In the lab, CuBr (F-43m) shows a formation enthalpy of -25.3 kcal/mol (298 K). At the r²SCAN level, CuBr (P63/mmc) shows a formation energy of -0.3 eV atom⁻¹.
At the r²SCAN level, V4Mo2O13 (C2/m) shows a formation energy of -2.4 eV atom⁻¹.